DFT results

rev-vdW-DF2//r2SCAN+rVV10 predicts that the reaction HexSH → C6H13S* + H* (by S-H scission, with the H going to the surface's N; HexSH = hexanethiol) on clean TiN(100) surface (lateral cell area: 1.16 nm²) (remark: r2SCAN+rVV10 missed its lab check on barriers) has a transition-state energy (relative to the separated reactants) of -0.84 eV. r2SCAN meta-GGA gives nitrogen substituting for oxygen in amorphous indium zinc oxide with In:Zn = 5:1 (remark: a learned potential made the glass; not checked against measurements, and a related check on crystals missed) a standard deviation over sites of the transition level (+1/-1) of 0.29 eV and a standard deviation over sites of the transition level above valence band (+1/-1) of 0.37 eV. optB88-vdW//rev-vdW-DF2 predicts that decomposition of adsorbed Al(C2H5)Cl to adsorbed AlCl and adsorbed C2H5 on Al/Co-terminated CoAl(110) (remark: the same calculation in rev-vdW-DF2 missed its lab check) has an activation barrier from the adsorbed reactant of 0.40 eV. r2SCAN+rVV10 predicts that the etch step (*O)SiF3 + HF(g) + H2O(g) → *OH + H2O(g) + SiF4(g) (HF breaking the last Si-O back bond, with H2O as the proton's relay; once the site has reacted with 1 HF) on OH-covered SiO2 (0001) surface (α-quartz model) with 9.7 silanediol-type hydroxyls per nm², counted as OH (lateral cell area of 1.44 nm²) (remark: not checked against measurements) has a co-adsorption energy of both molecules before reaction (negative if bound) of -1.20 eV, a reaction energy (from the separated reactants to the separated products) of -0.22 eV, a reaction energy (from the separated reactants to the adsorbed products, before desorption) of -0.84 eV and a desorption energy of both gaseous products of 0.62 eV. RPBE//PBE0-D3(BJ) gives the gas-phase reaction Cu4I4 → 4 CuI (remark: not checked against measurements) a dissociation enthalpy at 298 K of 585.9 kJ/mol. rev-vdW-DF2 gives an ordered monolayer of the carboxylic acid C13H26O2 (R-COOH → RCOO* + ½ H2, R = dodecyl) on bare Mo(110) (3.58 molecules per nm², 1 per cell) (remark: this kind of calculation missed its lab check; such changes were mostly too negative; a carboxylate has bent over, and binds through its carbon too) a change in work function on coating of -0.93 eV. r2SCAN meta-GGA gives the FCC Cu (111)/BCC Ta (110) (2 atomic layers)/FCC Cu (111) stack (layers given from bottom to top, coincidence supercell of 14:10:14 surface cells, strain ≤ 2.1%, close-packed directions rotated by 9° then 9° from one crystal to the next, leads in twin orientation) (remark: this method missed its lab check; an idealized interface) a work of adhesion (between the Ta and the upper Cu) of 3.52 J/m². DD-PBE0 gives amorphous gallium zinc oxide (Ga:Zn = 2:1 in atomic ratio) with interstitial hydrogen (S3 (168-atom structural model)) (remark: a learned potential made the glass; not checked against measurements) a transition level below conduction band (+1/-1, between each charge's most stable site, counting only the hydride at -1) of 0.19 eV and a transition level below conduction band (+1/-1, between each charge's most stable site) of 0.33 eV. HSE06 ΔSCF on r2SCAN geometries predicts that an O atom (neighbours Ga at 1.87 Å (which has 3 O), In at 2.14 Å (6 O), In at 2.32 Å (5 O); 3.74 Å from the defect) at an O vacancy holding one H (charge -1; as H on metal; the missing O was bonded to 1 Ga and 2 Zn; nearest metals Zn at 2.0 Å, Zn at 2.0 Å, Ga at 2.1 Å, In at 2.6 Å and Ga at 3.3 Å) in amorphous indium gallium zinc oxide with an atomic ratio of In:Ga:Zn = 5:1:3 (remark: not checked against measurements; a learned potential made the glass; metals trap two of the electrons, and in HSE06 such forms are almost never as stable as charge +1; without the cell's charged background, about 0.2 eV higher per unit of positive charge) has a core-level O 1s binding-energy shift (relative to its element's mean in the defect-free film) of -0.46 eV. r2SCAN ΔSCF on r2SCAN+rVV10 geometries gives a C atom (in C6H6Mo; bonded to H, 2 C and Mo; one of 6 alike) of reacted Mo(C6H6)2 (split into C6H6Mo (on O and Ru) and C6H6 (with no bond to the surface)) on Ru(0001), with a quarter layer of O in hcp hollows (2×2) (coverage 0.99 per nm²) (remark: not checked against measurements; other products may be lower) a core-level C 1s binding-energy shift (relative to C bonded to H, 2 C and Mo in gaseous Mo(C6H6)2, after adding the adsorbate-free surface's work function) of -0.18 eV, an initial-state part of the C 1s shift (relative to C bonded to H, 2 C and Mo in gaseous Mo(C6H6)2, after adding the adsorbate-free surface's work function) of 2.05 eV and a final-state (screening) part of the C 1s shift (relative to C bonded to H, 2 C and Mo in gaseous Mo(C6H6)2, after adding the adsorbate-free surface's work function) of -2.23 eV. r2SCAN+rVV10 predicts that a surface Hf atom (bonded to 6 O, and to N of the adsorbate; 1.7 Å below the adsorbate-free surface's top heavy atom; one of 2 alike) beside the adsorbed product of the step O-Hf(NEtMe)3* → O-Hf(NEtMe)(NMeCHMe)* + HNEtMe (earlier: Hf(NEtMe)4 binds at O-H and loses NEtMe as HNEtMe) on hydroxylated (-111) surface of monoclinic HfO2 with 2.3 terminal and 2.3 bridging OH groups per nm² (θ = 0.76 nm⁻²) (remark: the product may have lower forms) has a shortest bond length Hf-O of 2.08 Å, a longest bond length Hf-O of 2.30 Å and a bond length Hf-N (to the adsorbate) of 2.27 Å. r2SCAN-D4//PBE0-D3(BJ) predicts that the gas-phase reaction ScCp2(OMe) → ScCp2 + OMe (remark: not checked against measurements) has a bond dissociation enthalpy at 298 K of 424.4 kJ/mol. r2SCAN on r2SCAN+rVV10 geometries gives the reaction Si-Si + HF → Si-F + H-Si of one molecule with one Si-Si bond in a-SiC:H with 42 at.% H (modeled as Si40C44H60) (attack at Si bearing 3 C and 1 Si, leaving Si bearing 3 C and 1 Si at 101°, 110° and 119° to the reacting bond, one 2.47 Å bond chosen for low transition-state energy) (remark: not checked against measurements; the glass is a bond-switching model) an energy of the molecule beside the bond before it reacts (relative to the free gas and the empty glass) of 0.35 eV. ωB97M-V//ωB97X-D3(BJ) predicts that the gas-phase ion-pair formation e⁻ + AlMe3(OMe2) → AlMe3⁻ + Me2O⁺ + e⁻ (remark: not checked against measurements) has a thermochemical threshold energy at 0 K of 10.76 eV. rev-vdW-DF2 predicts that the reaction CH2NH* → CHNH* + H* on Ru/Si-terminated CsCl-type RuSi(110) (remark: not checked against measurements) has a reaction energy (each species adsorbed separately) of 0.17 eV. rev-vdW-DF2 predicts that the reaction AlClF* → AlF* + Cl* on Al-terminated RuAl(100) (remark: this method missed its lab check) has an activation barrier from the adsorbed reactant of 0.39 eV. optB88-vdW//rev-vdW-DF2 gives H atom transfer from adsorbed AlH2Cl to the Al-terminated θ-CuAl2(001) surface, leaving AlHCl* (remark: this method puts whole depositions too far uphill) a reaction energy (each species adsorbed separately) of 0.03 eV. scalar-relativistic r2SCAN gives the Ar + Hf system (two neutral atoms in free space) (best candidate found for the electronic ground state) a highest occupied orbital energy (1.3 Å apart) of -3.19 eV, a highest occupied orbital energy (1.4 Å apart) of -2.88 eV, a highest occupied orbital energy (1.5 Å apart) of -2.74 eV, a highest occupied orbital energy (1.6 Å apart) of -2.87 eV, a highest occupied orbital energy (1.8 Å apart) of -2.92 eV and a highest occupied orbital energy (2 Å apart) of -3.01 eV. ωB97M-V/SMD//B3LYP-D4 with no outer waters gives the aqueous conversion of [PbF(H2O)3]⁺ (distorted seesaw, singlet) to [PbF(H2O)4]⁺ (square pyramidal, singlet) (mass-balanced with liquid-phase water) (remark: not checked against measurements) a standard Gibbs energy change at 25 °C of 9.6 kJ/mol. HSE06 hybrid DFT predicts that O vacancy with added F near the amorphous HfO2/amorphous In3GaZn2O8 interface (5.1 Å into the a-HfO2 from interface 1) (remark: one site in one model; the defect moves or rebonds away from this site; a lower structure may be missing; not checked against measurements) has a passivation reaction energy (negative if exothermic) exchanging atoms with F2 molecules (Fermi level at mid-gap of amorphous In3GaZn2O8) of -3.49 eV and a passivation reaction energy (negative if exothermic) from HF, releasing 1/2 H2 (Fermi level at mid-gap of amorphous In3GaZn2O8) of -0.58 eV. RPBE on rescaled r2SCAN geometries predicts that F trapped at a vacancy of Al in PtAl2 [Fm-3m] (remark: not checked against measurements; a lower, broken-up form of the interstitial isn't counted) has a log10 of the vacancies per host atom needed to trap half of the F (100 °C) of -12.3, a log10 of the vacancies per host atom needed to trap half of the F (400 °C) of -7.0 and a log10 of the vacancies per host atom needed to trap half of the F (800 °C) of -4.5. r2SCAN+rVV10//rev-vdW-DF2 predicts that the reaction MoO2(NH)Br2* → MoO2Br2* + NH* on Mo/N-terminated β-Mo2N(001) (remark: this method puts whole depositions too far uphill) has a reaction energy (each species adsorbed separately) of -1.38 eV. r2SCAN + T-matrix and Boltzmann transport gives Mo on Ga's site in zinc-blende GaAs [F-43m] (charge -1, no free-carrier scattering, 1e20 defects/cm³) (remark: this method missed its lab check on dopants that give free carriers; the defect's scattering is probably a little low; the change in the bonds probably reaches beyond the atoms calculated) a mean phonon-defect scattering rate (0.5 THz) of 0.012 ns⁻¹, a mean phonon-defect scattering rate (1 THz) of 0.17 ns⁻¹, a mean phonon-defect scattering rate (1.5 THz) of 1.1 ns⁻¹, a mean phonon-defect scattering rate (2 THz) of 12 ns⁻¹, a mean phonon-defect scattering rate (3 THz) of 17 ns⁻¹ and a mean phonon-defect scattering rate (4 THz) of 4.4 ns⁻¹. DFT (PBEsol) gives the Σ55 (9-52)[11-2] symmetric tilt grain boundary in fcc Ir (remark: not checked against measurements) a work of separation of 4.85 J/m². ωB97M-V/C-PCM//B3LYP-D4 predicts that the InCl2(H2O)-NH2 + H2O2 reaction in water (In–N bond oxidation, cluster model of InN) (extra explicit H2O: 3, etchant: 1 mol/L, reaction type: multistep oxidation) (remark: this method missed its lab check; no saddle was found, so a constrained structure stands in for it; includes the metal's uptake of water; the metal may hold too few waters) has a Gibbs energy of the first transition state relative to the separated reactants (In-O forms, 25 °C) of 54.0 kJ/mol. r2SCAN+rVV10 gives Si(OEt)4 adsorbed on bare bixbyite Y2O3(111) (adsorbed without dissociation, 0.52/nm²) a shortest bond from adsorbate O to surface Y of 2.40 Å, a shortest bond from adsorbate Si to surface O of 1.67 Å, a largest change in Si-O bond length on adsorption of 0.198 Å, a largest change in C-O bond length on adsorption of -0.019 Å and a largest change in C-H bond length on adsorption of 0.013 Å. r2SCAN+SOC gives cubic PdAsSe [P213] (after r2SCAN structural relaxation) a ballistic conductance per area (across the (001) plane) of 0.418 ×10¹⁵ S/m², a ballistic conductance per area (across the (110) plane) of 0.418 ×10¹⁵ S/m² and a ballistic conductance per area (across the (111) plane) of 0.432 ×10¹⁵ S/m². ωB97M-V//ωB97X-D3(BJ) predicts that gaseous ReH3 (name: rhenium trihydride) (remark: the singlet is spin-contaminated, so the true gap may differ much; a ground state's spin is unsure) has an electronic energy of the singlet relative to the quintet of 0.46 eV. LAK on r2SCAN geometries predicts that an In atom (neighbours O at 2.09, 2.12, 2.14, 2.21 and 2.42 Å; nearest metal In at 3.07 Å; 4.55 Å from the defect) at an O vacancy (charge +1; the missing O was bonded to 4 In; nearest metals In at 2.2 Å, In at 2.3 Å, In at 2.4 Å, In at 2.5 Å and In at 3.2 Å) in amorphous indium gallium zinc oxide with an atomic ratio of In:Ga:Zn = 4:2:3 (remark: a learned potential made the glass; it may ionize in a larger cell; this form is never the stable one in HSE06) has a net s spin on the atom (in its PAW sphere) of 0.011 electrons, a net p spin on the atom (in its PAW sphere) of 0.003 electrons and a net d spin on the atom (in its PAW sphere) of 0.000 electrons. DFT (PBEsol) gives interstitial Sn in HfSiO4 [I41/amd] (in the lowest form on its migration path) (remark: a rival form or path lies close; not checked against measurements) a lowest principal value of the elastic dipole (positive if it expands the crystal) (charge +4, Fermi level at the valence band top) of 18.6 eV, a middle principal value of the elastic dipole (positive if it expands the crystal) (charge +4, Fermi level at the valence band top) of 27.8 eV and a highest principal value of the elastic dipole (positive if it expands the crystal) (charge +4, Fermi level at the valence band top) of 34.8 eV. ωB97M-V/C-PCM//B3LYP-D4 gives the aqueous cleavage of the B-O bond of B(OH)2-OSi(OH)3 (a cluster model of borosilicate glass) by HF2⁻ with NH4⁺ (3 further explicit waters, etchant at 1 mol/L, its parts already together, associative path) (remark: this method missed its lab check) a Gibbs energy barrier at 25 °C (largest rise from the reactants or any minimum reached first) of 45.7 kJ/mol and a log10 of the Eyring rate per bond in s⁻¹ (25 °C, 1 mol/L of preassociated etchant) of 4.8. ωB97M-V/C-PCM//B3LYP-D4 gives the oxidation by aqueous H2O2 of the Si–Si bond in silicon modeled as a Si(SiH3)(OH)2–SiH3 cluster (extra explicit H2O: 3, etchant: 1 mol/L, reaction type: multistep oxidation) (remark: this method missed its lab check; the change with temperature is unreliable) a log10 of the Eyring rate per bond in s⁻¹ (80 °C, 1 mol/L of etchant) of -1.9.